Computed values

Formula & System & Method & Remark & Result \\
\hline
SiCl2CH3(ads) → SiClCH3(ads) + Cl(ads) on the Ru(0001) surface & - & harmonic transition-state theory on rev-vdW-DF2 & this method missed its lab check on barriers & log10 of the forward rate constant in s⁻¹ (200 °C) 11.4; log10 of the forward rate constant in s⁻¹ (300 °C) 11.6; log10 of the forward rate constant in s⁻¹ (400 °C) 11.7; log10 of the backward rate constant in s⁻¹ (300 °C, per site at unit coverages) 4.5 \\
the reaction (EtCp)* + O* → cyclo[C(CHCH3)CHCHCHCH]* + OH* on Ir(111) & - & harmonic transition-state theory on RPBE//rev-vdW-DF2 & the barrier may be too low, as DFT didn't follow the whole path & log10 of the forward rate constant in s⁻¹ (200 °C, per site at unit coverages) 3.4; log10 of the forward rate constant in s⁻¹ (300 °C, per site at unit coverages) 5.1; log10 of the forward rate constant in s⁻¹ (400 °C, per site at unit coverages) 6.3; log10 of the backward rate constant in s⁻¹ (300 °C, per site at unit coverages) 3.8 \\
C2H2(ads) → 2 CH(ads) on CoSi(100) with Co/Si termination & - & harmonic transition-state theory on r2SCAN+rVV10//rev-vdW-DF2 & the same calculation in rev-vdW-DF2 missed its lab check on barriers; the slab's lower magnetic state isn't used & log10 of the forward rate constant in s⁻¹ (200 °C) 0.4; log10 of the forward rate constant in s⁻¹ (300 °C) 2.7; log10 of the forward rate constant in s⁻¹ (400 °C) 4.3; log10 of the backward rate constant in s⁻¹ (300 °C, per site at unit coverages) 0.9; log10 of the reaction probability per collision from the gas (300 °C) 0.0 \\
MoOCl4(ads) → MoOCl3(ads) + Cl(ads) on the Mo(110) surface & - & harmonic transition-state theory on optB88-vdW//rev-vdW-DF2 & the same calculation in rev-vdW-DF2 missed its lab check on barriers; the saddle has no imaginary mode on a rigid slab; it probably has a faster way to split; the saddle is mainly another motion than the bond's breaking & log10 of the forward rate constant in s⁻¹ (200 °C) 12.3; log10 of the forward rate constant in s⁻¹ (300 °C) 12.3; log10 of the forward rate constant in s⁻¹ (400 °C) 12.3; log10 of the backward rate constant in s⁻¹ (300 °C, per site at unit coverages) 3.3; log10 of the reaction probability per collision from the gas (300 °C) 0.0 \\
Al–H bond cleavage in AlH(N(CH3)3)* to form Al(N(CH3)3)* and H* on W(110) & - & harmonic transition-state theory on optB88-vdW//rev-vdW-DF2 & the same calculation in rev-vdW-DF2 missed its lab check on barriers & log10 of the forward rate constant in s⁻¹ (200 °C) 12.4; log10 of the forward rate constant in s⁻¹ (300 °C) 12.5; log10 of the forward rate constant in s⁻¹ (400 °C) 12.7; log10 of the backward rate constant in s⁻¹ (300 °C, per site at unit coverages) 11.2 \\
Ir(CO)* dissociation into Ir* and CO* on Si-terminated IrSi(011) (b < a < c setting) & - & harmonic transition-state theory on optB88-vdW//rev-vdW-DF2 & the same calculation in rev-vdW-DF2 missed its lab check on barriers & log10 of the forward rate constant in s⁻¹ (200 °C) -3.2; log10 of the forward rate constant in s⁻¹ (300 °C) -0.4; log10 of the forward rate constant in s⁻¹ (400 °C) 1.5; log10 of the backward rate constant in s⁻¹ (300 °C, per site at unit coverages) 8.3 \\
SiCl2CH3(ads) → SiClCH3(ads) + Cl(ads) on the Co(0001) surface & - & harmonic transition-state theory on optB88-vdW//rev-vdW-DF2 & the same calculation in rev-vdW-DF2 missed its lab check on barriers & log10 of the forward rate constant in s⁻¹ (200 °C) 11.8; log10 of the forward rate constant in s⁻¹ (300 °C) 11.9; log10 of the forward rate constant in s⁻¹ (400 °C) 11.9; log10 of the backward rate constant in s⁻¹ (300 °C, per site at unit coverages) 7.7 \\
reaction cyclo[CH(CH2CH3)CH2CH2CH2CH2]* → cyclo[C(CH2CH3)CH2CH2CH2CH2]* + H* on Al-terminated RuAl(100) & - & harmonic transition-state theory on rev-vdW-DF2 & this method missed its lab check on barriers & log10 of the forward rate constant in s⁻¹ (200 °C) -3.4; log10 of the forward rate constant in s⁻¹ (300 °C) -0.7; log10 of the forward rate constant in s⁻¹ (400 °C) 1.2; log10 of the backward rate constant in s⁻¹ (300 °C, per site at unit coverages) 1.2; log10 of the reaction probability per collision from the gas (300 °C) -12.6 \\
SiH2(CH3)2(ads) → SiH(CH3)2(ads) + H(ads) on the Cu(111) surface & - & harmonic transition-state theory on optB88-vdW//rev-vdW-DF2 & the same calculation in rev-vdW-DF2 missed its lab check on barriers & log10 of the forward rate constant in s⁻¹ (200 °C) 11.9; log10 of the forward rate constant in s⁻¹ (300 °C) 12.0; log10 of the forward rate constant in s⁻¹ (400 °C) 12.1; log10 of the backward rate constant in s⁻¹ (300 °C, per site at unit coverages) 9.8; log10 of the reaction probability per collision from the gas (300 °C) -0.4 \\
CH2CH* → CH2C* + H* on the Al-terminated Al3Ta(110) surface & - & harmonic transition-state theory on RPBE//rev-vdW-DF2 & - & log10 of the forward rate constant in s⁻¹ (200 °C) 3.6; log10 of the forward rate constant in s⁻¹ (300 °C) 5.2; log10 of the forward rate constant in s⁻¹ (400 °C) 6.3; log10 of the backward rate constant in s⁻¹ (300 °C, per site at unit coverages) 10.1 \\
the reaction SiCH2CHCH2* → CH2CHCH2* + Si* on Si-terminated NiSi2(111) & - & harmonic transition-state theory on rev-vdW-DF2 & this method missed its lab check on barriers & log10 of the forward rate constant in s⁻¹ (200 °C) 5.1; log10 of the forward rate constant in s⁻¹ (300 °C) 6.6; log10 of the forward rate constant in s⁻¹ (400 °C) 7.7; log10 of the backward rate constant in s⁻¹ (300 °C, per site at unit coverages) 6.1 \\
dissociation step *cyclo[CH2CH2CHCHCH] → *CpH + *H on the (110) surface of NiAl (Al/Ni-terminated) & - & harmonic transition-state theory on rev-vdW-DF2 & this method missed its lab check on barriers & log10 of the forward rate constant in s⁻¹ (200 °C) 8.1; log10 of the forward rate constant in s⁻¹ (300 °C) 9.1; log10 of the forward rate constant in s⁻¹ (400 °C) 9.8; log10 of the backward rate constant in s⁻¹ (300 °C, per site at unit coverages) 8.1 \\
reaction Ti(CH3CH(CH3)OH)(CH3CH(CH3)O)2(NH)* → Ti(CH3CH(CH3)O)2(NH)* + CH3CH(CH3)OH* on N/Ti-terminated TiN(100) & - & harmonic transition-state theory on optB88-vdW//rev-vdW-DF2 & the same calculation in rev-vdW-DF2 missed its lab check on barriers & log10 of the forward rate constant in s⁻¹ (200 °C) 7.9; log10 of the forward rate constant in s⁻¹ (300 °C) 8.8; log10 of the forward rate constant in s⁻¹ (400 °C) 9.4; log10 of the backward rate constant in s⁻¹ (300 °C, per site at unit coverages) 11.6 \\
reaction Rh(acac)(cod)* → Rh(acac)* + cod* on Rh(111) & acac: acetylacetonate, cod: 1,5-cyclooctadiene & harmonic transition-state theory on r2SCAN+rVV10//rev-vdW-DF2 & the same calculation in rev-vdW-DF2 missed its lab check on barriers; the path may rise further; only an estimate, as no saddle converged; the slab's lower magnetic state isn't used & log10 of the forward rate constant in s⁻¹ (200 °C) -1.5; log10 of the forward rate constant in s⁻¹ (300 °C) 1.2; log10 of the forward rate constant in s⁻¹ (400 °C) 3.1; log10 of the backward rate constant in s⁻¹ (300 °C, per site at unit coverages) 6.1; log10 of the reaction probability per collision from the gas (300 °C) 0.0 \\
decomposition of surface-bound SiF2CH3 to surface-bound CH3 and SiF2 on silicon-terminated NbSi2(10-12) & - & harmonic transition-state theory on rev-vdW-DF2 & this method missed its lab check on barriers & log10 of the forward rate constant in s⁻¹ (200 °C) 3.2; log10 of the forward rate constant in s⁻¹ (300 °C) 4.7; log10 of the forward rate constant in s⁻¹ (400 °C) 5.8; log10 of the backward rate constant in s⁻¹ (300 °C, per site at unit coverages) 4.6 \\
the reaction Si3H8* + Cl* → SiH3SiH2SiH2* + HCl* on Ni/Si-terminated NiSi(010) (axes b < a < c) & - & harmonic transition-state theory on rev-vdW-DF2 & this method missed its lab check on barriers; an adsorbate has partly split & log10 of the forward rate constant in s⁻¹ (200 °C, per site at unit coverages) 0.2; log10 of the forward rate constant in s⁻¹ (300 °C, per site at unit coverages) 2.3; log10 of the forward rate constant in s⁻¹ (400 °C, per site at unit coverages) 3.8 \\
surface reaction TiI4(ads) + AlH2(ads) → AlH2I(ads) + TiI3(ads) on Al-terminated Al3Ti(110) & - & harmonic transition-state theory on rev-vdW-DF2 & this method missed its lab check on barriers & log10 of the forward rate constant in s⁻¹ (200 °C, per site at unit coverages) 10.5; log10 of the forward rate constant in s⁻¹ (300 °C, per site at unit coverages) 10.9; log10 of the forward rate constant in s⁻¹ (400 °C, per site at unit coverages) 11.2; log10 of the backward rate constant in s⁻¹ (300 °C, per site at unit coverages) 8.6 \\
formation of CH2CHCHC* and an adsorbed hydrogen atom from CH3CHCHC* on silicon-terminated C49-type TiSi2(021) (Miller indices for a < c < b) & - & harmonic transition-state theory on rev-vdW-DF2 & this method missed its lab check on barriers & log10 of the forward rate constant in s⁻¹ (200 °C) -0.8; log10 of the forward rate constant in s⁻¹ (300 °C) 1.7; log10 of the forward rate constant in s⁻¹ (400 °C) 3.4; log10 of the backward rate constant in s⁻¹ (300 °C, per site at unit coverages) 1.8 \\
reaction TaNF* → TaN* + F* on N-terminated ε-TaN(10-11) & - & harmonic transition-state theory on RPBE//rev-vdW-DF2 & - & log10 of the forward rate constant in s⁻¹ (200 °C) 1.9; log10 of the forward rate constant in s⁻¹ (300 °C) 3.8; log10 of the forward rate constant in s⁻¹ (400 °C) 5.1; log10 of the backward rate constant in s⁻¹ (300 °C, per site at unit coverages) 6.6 \\
decomposition of chemisorbed or physisorbed CH3CH to surface-bound CH3C and H on Co/Si-terminated CoSi2(110) & - & harmonic transition-state theory on optB88-vdW//rev-vdW-DF2 & the same calculation in rev-vdW-DF2 missed its lab check on barriers; a much lower path may exist & log10 of the forward rate constant in s⁻¹ (200 °C) 0.5; log10 of the forward rate constant in s⁻¹ (300 °C) 2.8; log10 of the forward rate constant in s⁻¹ (400 °C) 4.4; log10 of the backward rate constant in s⁻¹ (300 °C, per site at unit coverages) 5.4 \\
the reaction CCHCHC* → CHCHC* + C* on Mo/Si-terminated tetragonal MoSi2(110) & - & harmonic transition-state theory on RPBE//rev-vdW-DF2 & the surface itself rearranges; a much lower path may exist & log10 of the forward rate constant in s⁻¹ (200 °C) -6.2; log10 of the forward rate constant in s⁻¹ (300 °C) -2.7; log10 of the forward rate constant in s⁻¹ (400 °C) -0.3; log10 of the backward rate constant in s⁻¹ (300 °C, per site at unit coverages) -3.8 \\
*MoO2(NH)Br → *MoO2(HBr)N on β-Mo2N(001) (Mo/N termination) & - & harmonic transition-state theory on RPBE//rev-vdW-DF2 & the program warned about an electronic state; a reactant or product has no intact minimum & log10 of the forward rate constant in s⁻¹ (200 °C) -7.3; log10 of the forward rate constant in s⁻¹ (300 °C) -3.6; log10 of the forward rate constant in s⁻¹ (400 °C) -1.0 \\
SiICH3* → CH3* + SiI* on Si-terminated PtSi(011) (b < a < c) & - & harmonic transition-state theory on RPBE//rev-vdW-DF2 & - & log10 of the forward rate constant in s⁻¹ (200 °C) 1.1; log10 of the forward rate constant in s⁻¹ (300 °C) 3.1; log10 of the forward rate constant in s⁻¹ (400 °C) 4.5; log10 of the backward rate constant in s⁻¹ (300 °C, per site at unit coverages) -1.2 \\
Ir(CH2CHCH2)2(CH2CHCH)* → Ir(CH2CHCH2)2* + CH2CHCH* on Al/Ir-terminated IrAl(110) & - & harmonic transition-state theory on RPBE//rev-vdW-DF2 & - & log10 of the forward rate constant in s⁻¹ (200 °C) 8.0; log10 of the forward rate constant in s⁻¹ (300 °C) 8.9; log10 of the forward rate constant in s⁻¹ (400 °C) 9.6 \\